Computed values

| compound | symmetry | system | method | remark | result |
|---|---|---|---|---|---|
| trigonal SrAl₂Si₂ | P3̄m1, trigonal | K_{Sr} center, site fraction 1/6 | SevenNet-0 (machine-learned potential) | - | energy of substitution 1.25 eV |
| HfZrTaSe₆ | - | I_{Se} center (next to 2 Ta and 1 Zr) in a sheet, site fraction 1/18 | r2SCAN | doubtful | work function 4.87 eV |
| tetragonal NiZnAl₄ (100) surface | I422, tetragonal | slab thickness = 6.0 Å | r2SCAN | - | density of states N(E) averaged over approximately EF ± 0.2 eV 0.388 states/eV per atom |
| tetragonal ScInN₂ (110) surface | P4/mmm, tetragonal | slab thickness = 4.6 Å | r2SCAN | - | calculated smallest direct gap 0.809 eV |
| orthorhombic Ru₃Pt | Imm2, orthorhombic | - | r2SCAN | - | density of states N(E) averaged over approximately EF ± 0.4 eV 1.015 states/eV per atom |
| tetragonal ThCu₂Si₂ (100) surface | I4/mmm, tetragonal | slab thickness = 4.1 Å | LDA | doubtful: it includes the strain energy of another functional's geometry | E_surf 1.88 J m-2 |
| orthorhombic Sn₂S₃Se (110) surface | Imm2, orthorhombic | slab thickness = 10.5 Å | PBEsol | - | calculated smallest direct gap 0.655 eV |
| tetragonal HZO (HfZrO₄) | I4₁/a, tetragonal | (110) face, slab thickness = 5.4 Å | PBEsol | - | ionization potential 5.31 eV |
| tetragonal Ni₃Zn₂Ga (110) surface | P4/mmm, tetragonal | slab thickness = 7.9 Å | r2SCAN | - | calculated Eg 0.00 eV |
| Li2CaSiO4 | I-42m | (100) surface, 12.6 Å film | HSE06@PBE | doubtful: the cell may not be fully relaxed | ionization potential 8.16 eV |
| NbW2CN2 | P-6m2 | (11-20) surface, 7.2 Å film | PET-MAD-S 1.6 (machine-learned potential) | - | E_surf 3.09 J m-2 |
| W2S3Te | P3m1 | neutral S vacancy (site 3 of 3), 24-atom cell | PBE0 | - | calculated largest eigenvalue gap in the neighborhood of the Fermi level 1.078 eV; calculated electronic gap between occupied and empty levels 1.078 eV; max. atomic spin moment ms 0.003 μ_B |